MnRuAl in Cmmm | GGA-PBE | net moment: 0.03 μB/atom
CsCuUTe3 in Cmcm | r2SCAN+rVV10 | net moment: 0.00 μB/atom
Pb2ZnWO6 in Pmn21 | r2SCAN+rVV10 | net moment: 0.00 μB/atom
SrSn2P2 in R-3m | GGA-PBE | net moment: 0.00 μB/atom
Cs3Co2O5 in Ama2 | r2SCAN+rVV10 | net moment: 0.10 μB/atom
Mn3Fe2B2 in Amm2 | r²SCAN | net moment: 0.31 μB/atom
AcNi2Sn2 in C2/m | r²SCAN | net moment: 0.00 μB/atom
InAlP2 in P1 | r2SCANh | net moment: 0.00 μB/atom
Cs3MnCl6 in P21/c | GGA-PBE | net moment: 0.00 μB/atom
KCrCl3 in P2/m | r2SCAN+rVV10 | net moment: 0.00 μB/atom
K2Ag2SiS4 in Ibam | r2SCAN+rVV10 | net moment: 0.00 μB/atom
LuSc2Hf6 in R3m | r²SCAN (remark: the magnetic order is undecided) | net moment: 0.17 μB/atom
LiB6C in Amm2 | r²SCAN | net moment: 0.00 μB/atom
RbHgSb in P-6m2 | HSEsol | net moment: 0.00 μB/atom
PdBr4 in P2/c | rev-vdW-DF2 | net moment: 0.00 μB/atom
NaRuO2 in C2/m | r2SCAN+rVV10 | net moment: 0.25 μB/atom
WAsTe in R-3m | r2SCAN+rVV10 | net moment: 0.00 μB/atom
NiFeF6 in Fm-3m | r2SCAN+U | net moment: 0.75 μB/atom
Gd6CoSi3 in Immm | r²SCAN | net moment: 4.64 μB/atom
PbVTe3 in Cmcm | GGA-PBE | net moment: 0.00 μB/atom
AuGaTe2 in I-42d | r2SCAN+rVV10 | net moment: 0.00 μB/atom
Na5Fe2Cr3S10 in C2/m | r²SCAN | net moment: 0.00 μB/atom
YBS3 in R-3c | r²SCAN | net moment: 0.00 μB/atom
Zr8Fe2Al9 in P-6m2 | r²SCAN | net moment: 0.00 μB/atom